Simulation summary

PBEsol predicts that W(110) with Sn in a quarter of its top layer (remark: the added element's arrangement is assumed) has a work function Φ of 4.51 eV.